We ran a collision-limit estimate on ωB97M-V//PBE0-D3(BJ) on the gas-phase reaction NbO(NMe2)3 → NbO(NMe2)2 + NMe2 (remark: not checked against measurements) and found that its log10 of an upper bound on the high-pressure rate constant in s⁻¹ (200 °C) is -18.1, its log10 of an upper bound on the high-pressure rate constant in s⁻¹ (300 °C) is -11.5 and its log10 of an upper bound on the high-pressure rate constant in s⁻¹ (400 °C) is -6.8. When polar orthorhombic HfO2 (space group Pca2₁) ((111) film at -3% biaxial strain, uniform polarization reversal with oxygen crossing the cation planes, through Pbcm) is calculated with PBEsol (remark: the same calculation in r2SCAN+rVV10 missed its lab check; real films switch at far lower fields), the intrinsic coercive field from the path's steepest slope (forward) is 16.0 MV/cm and the intrinsic coercive field from the path's steepest slope (backward) is 16.0 MV/cm. When the gas-phase dissociation SbOBr3⁻ → SbOBr2 + Br⁻ is calculated with ωB97M-V//ωB97X-D3(BJ) (remark: not checked against measurements), the dissociation energy at 0 K is 1.99 eV. We ran rev-vdW-DF2 on the surface dissociation step CH3C(CH2)OH* + * → CH3C(CH)OH* + H* on Al/Rh-terminated RhAl(110) (remark: not checked against measurements) and found that its reaction energy (each species adsorbed separately) is -0.06 eV. We ran r2SCAN with HSE06 band edges + a hydrogenic model with r2SCAN's band mass on S_N in Al3YN4 [#8] (an ordered alloy, on the 2a site with 4 Al neighbours at a mean 2.02 Å, in the growth that favours it most, with chemical potentials relative to the elements of -3.52 eV for S and -2.89 eV for N) (remark: the host itself is unstable; the chemical potentials are unsure; not converged with the cell's size; not checked against measurements) and found that its formation energy with Fermi level at valence band top (charge 0) is 1.27 eV. We ran LAK on La3Ni2B2N3 [I4/mmm] (r2SCAN structure) and found that its mean Fermi velocity is 5.31 ×10⁵ m/s. We ran ωB97M-V/SMD//B3LYP-D4 with 12 explicit outer waters on the aqueous-phase conversion of [VO2(OH)2]⁻ to [VO3(OH)]²⁻ with release of H⁺ (remark: this method missed its lab check; the method's mean absolute error on like measurements is 1.6 log units) and found that its pKa at 25 °C is 8.1 and its standard Gibbs energy of reaction at 25 °C is 46.4 kJ/mol. We ran PBE0-D3(BJ) on gaseous Fe(MeCp)2 and found that its dipole moment is 0.42 D, its HOMO energy is -5.74 eV, its theoretical HOMO-LUMO gap is 5.58 eV, its zero-point energy is 593.5 kJ/mol, its standard entropy at 298 K is 435 J/(mol K) and its harmonic wavenumber of the strongest infrared band is 3043 cm-1. When HfPtAl [P-62m] (r2SCAN structure) is calculated with r2SCAN+SOC + Boltzmann transport with a constant mean free path (remark: the same calculation in r2SCAN missed its lab check; so anisotropic that a polycrystal's value can lie far from the mean), the ordinary weak-field Hall coefficient at 295 K (negative if electron-like) (field along a) is 3.88 ×10⁻¹⁰ m³/C, the ordinary weak-field Hall coefficient at 295 K (negative if electron-like) (field along c) is 7.05 ×10⁻¹⁰ m³/C and the ordinary weak-field Hall coefficient at 295 K (negative if electron-like) (averaged over directions) is 4.94 ×10⁻¹⁰ m³/C. When the gas-phase reaction InF3(CO) → InF3 + CO is calculated with r2SCAN-D4//PBE0-D3(BJ) (remark: this method missed its lab check), the bond dissociation enthalpy at 298 K is 48.0 kJ/mol. We ran harmonic transition-state theory on RPBE//rev-vdW-DF2 on the dissociation of adsorbed Si3H8 into adsorbed SiH3SiH2 and SiH3 on the Si-terminated NiSi2(111) surface and found that its log10 of the backward rate constant in s⁻¹ (300 °C, per site at unit coverages) is -5.1 and its log10 of the reaction probability per collision from the gas (300 °C) is -16.4. We ran transition-state theory on r2SCAN+rVV10 on one Rh adatom at the triangular-microfaceted B step of the Cu(111) surface (remark: this method missed its lab check on barriers; the adatom is metastable, as it's lower once it enters or rearranges the surface; only a scale, as the barrier is under 3 kT) and found that its rate per path of hopping on the terrace (25 °C) is 4.5e+11 s⁻¹, its rate per path of hopping on the terrace (100 °C) is 6.1e+11 s⁻¹, its rate per path of hopping on the terrace (250 °C) is 8.7e+11 s⁻¹ and its rate per path of hopping on the terrace (400 °C) is 1.1e+12 s⁻¹. We ran harmonic transition-state theory on r2SCAN+rVV10//rev-vdW-DF2 on the surface dissociation step SiClI* + * → SiCl* + I* on Co/Si-terminated CoSi(100) (remark: the same calculation in rev-vdW-DF2 missed its lab check on barriers; the slab's lower magnetic state isn't used) and found that its log10 of the forward rate constant in s⁻¹ (200 °C) is 9.0, its log10 of the forward rate constant in s⁻¹ (300 °C) is 9.6, its log10 of the forward rate constant in s⁻¹ (400 °C) is 10.0 and its log10 of the backward rate constant in s⁻¹ (300 °C, per site at unit coverages) is 10.2. We ran PBEsol + dilute-defect thermodynamics on Zr_i in ZrSi [#63] (in an open site, not as a dumbbell, lowest such form found) (remark: not checked against measurements) and found that its effective (Arrhenius) formation energy at 300 °C (stoichiometric crystal) is 8.92 eV, its effective (Arrhenius) formation energy at 300 °C (0.2 at.% excess Si) is 10.41 eV and its effective (Arrhenius) formation energy at 300 °C (0.2 at.% excess Zr) is 6.48 eV. We ran ωB97M-V/SMD//B3LYP-D4 with no outer waters on aqueous [Zn(H3SiO4)(H2O)5]⁺ (octahedral, singlet, ligand bound by 1 O, protonated at O ×3; ligand, in any protonation state: silicate) and found that its Wiberg bond order from Zn to the ligand's O is 0.17, its lowest Wiberg bond order from Zn to water is 0.10 and its highest Wiberg bond order from Zn to water is 0.11. When Al on N's site (2.0 Å into the monoclinic ZrO2(010) from the electrode's outer plane; nearest its centre are Al at 0.0 Å, O at 1.8 Å and O at 1.8 Å) in a stack of MIM structure with a monoclinic ZrO2(010) dielectric, TiN(001) electrodes and 5.5 × 10¹⁴ cm⁻² of excess O is calculated with PBEsol on r2SCAN geometries (remark: atoms' shifts narrowly missed their lab check; one small model of the interface; includes a wider rearrangement of the stack; atoms move off their sites), the initial-state O 1s binding-energy shift caused by the defect (one atom 3.3 Å from the defect's centre) is 0.13 eV, the initial-state Zr 3d binding-energy shift caused by the defect (one atom 3.3 Å from the defect's centre) is 0.32 eV, the initial-state Zr 3d binding-energy shift caused by the defect (one atom 3.4 Å from the defect's centre) is 0.40 eV and the initial-state O 1s binding-energy shift caused by the defect (one atom 3.4 Å from the defect's centre) is 0.23 eV.